Calculated properties

Crystal	Space group	Case	Functional	Result	experimental value
SnSrO2	P2_1/m	-	DFT (PBEsol)	unit-cell edge length a 5.451 angstrom; b lattice parameter 4.314 angstrom; c lattice constant 7.289 angstrom; theoretical density 4.875 g/cc; average distance from each atom to its closest neighbor 2.148 angstrom; β (conventional cell) 108.7 °	-
GaInMg3O6	R3m	N substitutional on O (N_O) (site 3 of 6), 1 out of 18	DFT (PBEsol)	unit-cell edge length a 3.337 angstrom; c lattice constant 40.70 angstrom; doped-site bond distance d_avg, averaged over the 4 nearest neighbours 2.033 angstrom; volumetric strain based on volume per atom 0.896 %	-
RuTeSe	Pmn2_1	Bi substitutional on Se (Bi_Se), 1 out of 8	DFT (PBEsol)	unit-cell edge length a 3.880 angstrom; b lattice parameter 6.218 angstrom; c lattice constant 5.137 angstrom; doped-site bond distance d_avg, averaged over the 4 nearest neighbours 2.697 angstrom; volumetric strain based on volume per atom 2.144 %	-
ordered BeSe0.75S0.25	P-43m	Bi substitutional on S (Bi_S), 1 out of 4	DFT (PBE)	unit-cell edge length a 5.164 angstrom; doped-site bond distance d_avg, averaged over the 4 nearest neighbours 2.456 angstrom; volumetric strain based on volume per atom 3.494 %	-
2H-tantalum disulfide	-	Cl substitutional on S (Cl_S), doped with 2.78% chlorine	PBE+D3(BJ)	unit-cell edge length a 3.300 angstrom; c lattice constant 11.80 angstrom; doped-site bond distance d_avg, averaged over the 3 nearest neighbours 2.571 angstrom; volumetric strain based on volume per atom 0.502 %	-
GaInSSe	P-6m2	-	rVV10	unit-cell edge length a 3.890 angstrom; c lattice constant 16.30 angstrom	-
BiSbTe3	-	nanosheet	DFT (PBE)	unit-cell edge length a 4.366 angstrom; b lattice parameter 7.576 angstrom; geometric thickness (center to center of the outermost atoms) 7.508 angstrom	-
Nb2TaN3	Amm2	-	DFT (PBE)	unit-cell edge length a 2.888 angstrom; b lattice parameter 2.958 angstrom; c lattice constant 15.37 angstrom	-
Zn3Se2S	Imm2	-	DFT (PBE)	unit-cell edge length a 3.987 angstrom; b lattice parameter 11.97 angstrom; c lattice constant 5.635 angstrom	-
ZrSSe	P3m1	-	r²SCAN+D3(BJ)	unit-cell edge length a 3.727 angstrom; c lattice constant 6.010 angstrom; theoretical density 4.645 g/cc; average distance from each atom to its closest neighbor 2.604 angstrom; mean interlayer d-spacing 6.010 angstrom	-
CuPt-ordered Ga2AsSb	R3m	-	DFT (PBE)	unit-cell edge length a 4.235 angstrom; c lattice constant 20.76 angstrom	-
NbO2 (niobium dioxide)	C2/m	-	r2SCAN meta-GGA	unit-cell edge length a 13.20 angstrom; b lattice parameter 3.867 angstrom; c lattice constant 6.838 angstrom; theoretical density 5.111 g/cc; average distance from each atom to its closest neighbor 1.928 angstrom; β (conventional cell) 111.5 °	NbO2 (I41/a): density 5.9 g/cm³ (X-ray)